the gas-phase reaction MoO2Cl2 + HF → MoO2FCl + HCl by transition-state theory on ωB97M-V//PBE0-D3(BJ) (remark: not checked against measurements; the barrier from the reactants' complex may be much higher) => log10 of the rate per molecule in s⁻¹ under 100 Pa of the co-reactant (200 °C) -1.8, log10 of the rate per molecule in s⁻¹ under 100 Pa of the co-reactant (300 °C) -1.0, log10 of the rate per molecule in s⁻¹ under 100 Pa of the co-reactant (400 °C) -0.5
MeCHO adsorbed on amorphous SiO2 with 2.1 OSiMe3 and 2.1 OH per nm², non-dissociative adsorption, θ = 0.69 nm⁻² by ωB97M-V//r2SCAN+rVV10 (remark: not checked against measurements; distant slab atoms move, so it may depend on the cell's size; one small patch, and a learned potential made the glass; the surface is metastable, as it has a lower form; at best metastable, as a reacted form is lower in r2SCAN+rVV10) => adsorption energy (negative if bound) -0.63 eV
amorphous 1:1:2 indium-gallium-zinc oxide, O atom (bonded to 1 In, 1 Ga and 1 Zn; 3.32 Å from the defect) at interstitial H (charge +1; as a hydroxyl; nearest metals Zn at 2.5 Å, Zn at 2.6 Å, In at 2.8 Å, Zn at 2.8 Å and Zn at 2.9 Å) by DFT (r2SCAN) (remark: such values missed their lab check; a learned potential made the glass) => quadrupole coupling C_Q of ¹⁷O 4.37 MHz, field-gradient asymmetry η 0.73
gas-phase dissociation Ru(acac)3 → Ru(acac)2 + acac, acac: acetylacetonato by ωB97M-V//ωB97X-D3(BJ) (remark: not checked against measurements) => bond dissociation energy at 0 K 3.19 eV
Mo(C2H5)Cl3 adsorbed on Mo(110) by optB88-vdW//rev-vdW-DF2 (remark: the same calculation in rev-vdW-DF2 missed its lab check; a bond is so stretched that an adsorbate may be little more than its pieces) => formation energy (against Mo(s), CH4(g), HCl(g) and H2(g)) -3.83 eV
neutral Na atom interacting with a neutral P atom in vacuum, state: lowest found, energy reference: free atoms by scalar-relativistic LDA (remark: not checked against measurements) => interaction energy (0.35 Å apart) 1083.5 eV, interaction energy (0.4 Å apart) 789.0 eV, interaction energy (0.45 Å apart) 599.5 eV, interaction energy (0.5 Å apart) 471.1 eV, interaction energy (0.6 Å apart) 275.1 eV, interaction energy (0.7 Å apart) 158.5 eV
Ru(acac)2 adsorbed on Al-terminated RuAl(100), acac: acetylacetonate by RPBE//rev-vdW-DF2 (remark: the same calculation in rev-vdW-DF2 missed its lab check) => formation energy (against Ru(s), CH4(g), H2O(g) and H2(g)) 10.35 eV
Ni(NO)* dissociation to Ni* + NO* over Al/Ni-terminated NiAl(110) by optB88-vdW//rev-vdW-DF2 (remark: the same calculation in rev-vdW-DF2 missed its lab check; an earlier saddle may be higher) => activation barrier from the adsorbed reactant 0.68 eV
interstitial N at the coincidence interface of tetragonal MoSi2(110) with N-terminated TiN(111), solute coverage 1 atom per 0.71 nm², 4:9 coincidence cell, 0.1° rotation, TiN strained 0.9% and 0.6% by DFT (r2SCAN) (remark: not checked against measurements; an idealized interface, with no sites tried inside the TiN) => segregation energy from an interstitial site in bulk MoSi2 (negative if bound) (most stable site) -3.43 eV
amorphous InGaZnO4 with a low mass density of 5.24 g cm⁻³, O atom (bonded to 2 Ga and 1 Zn at 1.84 to 1.92 Å), defect-free quenched configuration #4 by r2SCAN with semicore states (remark: such values missed their lab check; a learned potential made the glass) => quadrupole coupling C_Q of ¹⁷O 5.33 MHz
(001)-oriented SrTiO3/BaZrO3 perovskite superlattice, unstressed stack of alternating 2- and 2-cation-plane slabs, Pc by DFT (PBEsol) (remark: not checked against measurements) => lowest zone-center optical phonon (40-atom cell, no LO-TO splitting) 56 cm-1, highest zone-center optical phonon (40-atom cell, no LO-TO splitting) 817 cm-1
interstitial O in amorphous Ga2O3, at a site where it rests at charge 0 as a peroxide ion, with O bonded to Ga at 1.95 Å, Ga at 2.10 Å, and O bonded to Ga at 1.93 Å, Ga at 2.01 Å by hybrid DFT (HSE06) (remark: a learned potential made the glass; not checked against measurements, and a related check on crystals missed; the RPA puts such levels lower in energy; one site in one model) => transition level below conduction band (0/-2) 1.60 eV
N2* on m-HfO2(001) fluorinated with 7.6 bridging F per nm², non-dissociative adsorption, θ = 0.95 nm⁻² by HSE06-D3//r2SCAN+rVV10 (remark: not checked against measurements; one of several forms of this termination; the surface is metastable, as it has a lower form) => adsorption energy (negative if bound) -0.36 eV
1T-HfS2 (space group P-3m1, no. 164), B replacing Hf, optimal growth conditions for doping, B at -0.75 eV and Hf at -4.82 eV on a chemical-potential scale where the pure elements are 0 by r2SCAN+rVV10 with HSE06 band edges (remark: not checked against measurements) => formation energy with Fermi level at valence band top (charge +1) 1.83 eV, formation energy with Fermi level at valence band top (charge -1) 2.73 eV, formation energy with Fermi level in mid gap 1.80 eV
zinc-blende InP, interstitial K by hybrid DFT (HSE06) => distance from the K atom to its nearest neighbour, In (charge +1) 2.83 Å
gas-phase ligand-exchange reaction RhCl3 + BH3 → RhHCl2 + BH2Cl by PW6B95-D3(BJ)//ωB97X-D3(BJ) (remark: not checked against measurements; a ground state's spin is unsure; part of the path wasn't followed, so the barrier may be higher) => transition-state enthalpy at 298 K (relative to the separated reactants, singlet path, step 2 of 2) -140.2 kJ/mol
clean (100) surface of TiN, tetrakis(dimethylamido)molybdenum adsorbed on a full inhibitor layer of bis(dimethylamino)dimethylsilane (bound by SiMe2(NMe2)2 → SiC4H12N* + C2H6N*; 1.1 per nm²), 1.78 nm² of surface per supercell by rev-vdW-DF2//r2SCAN+rVV10 (remark: not checked against measurements; its electronic state is in doubt) => molecular adsorption energy (negative if bound) -0.61 eV
single Ru adatom on Ni(1 ML, pseudomorphic)/Cu(100) by DFT (PBEsol) (remark: not checked against measurements; the adatom is metastable, as it's lower once it enters or rearranges the surface; the added element's arrangement is assumed) => hopping diffusion barrier in the easiest direction 1.257 eV, barrier for exchange with a surface atom 0.468 eV
amorphous 2:1:2 indium-gallium-zinc oxide, O atom (neighbours Ga at 2.00 Å (which has 5 O), In at 2.15 Å (4 O), In at 2.28 Å (6 O), In at 2.41 Å (6 O); 3.18 Å from the defect) at an O vacancy (charge +1; the missing O was bonded to 2 In and 1 Ga; nearest metals In at 1.7 Å, In at 2.1 Å, Ga at 2.1 Å, Ga at 3.2 Å and Zn at 3.4 Å) by HSE06 on r2SCAN geometries (remark: not checked against measurements; a learned potential made the glass; it may ionize in a larger cell; this form is never the stable one in HSE06) => isotropic ¹⁷O hyperfine coupling -55.0 MHz, principal ¹⁷O hyperfine value (smallest in size) -42.8 MHz, principal ¹⁷O hyperfine value (middle in size) -43.0 MHz, principal ¹⁷O hyperfine value (largest in size) -79.3 MHz
Y3AlC3 (space group Pmma, no. 51), r2SCAN cell and atomic positions, with c > a > b by DFT (r2SCAN) (remark: without dispersion, so weakly bound layers or chains may lie too far apart) => mean Fermi velocity 5.27 ×10⁵ m/s
Al-doped rutile TiO2 with 2 Al replacing Ti and 1 O vacancy per 16 formula units, lowest arrangement found, (110) film strained 50% of the way to the lattice of RuO2, space group Cm by HSE06 on r2SCAN+rVV10 geometries (remark: not checked against measurements; the rutile cell can't hold a distortion that may lower it; for one orientation of the dopants) => calculated band gap 3.58 eV
Zr adatom on free-standing graphene with a 21.8° tilt grain boundary of pentagon-heptagon pairs by rev-vdW-DF2 on r2SCAN+rVV10 geometries (remark: the same calculation in r2SCAN+rVV10 missed its lab check) => binding energy (at its deepest site, against the free atom, positive if bound) 3.24 eV, energy relative to the free atom (at the transition state for passing through) 1.74 eV, energy relative to an adatom on the pristine sheet (at its deepest site) -1.09 eV, energy relative to an adatom on the pristine sheet (at the transition state for passing through) 3.89 eV
gas-phase reaction NbHF4 → NbF4 + H by r2SCAN-D4//PBE0-D3(BJ) (remark: not checked against measurements) => bond dissociation enthalpy at 298 K 239.2 kJ/mol
Al (space group Fm-3m, no. 225), substitutional Fe on the Al site at the (111) intrinsic stacking fault by DFT (r2SCAN) (remark: not checked against measurements; the reference site may not be converged) => segregation energy (on the site nearest the fault plane, negative if bound) 0.055 eV, segregation energy (on the lowest site near the fault, negative if bound) -0.045 eV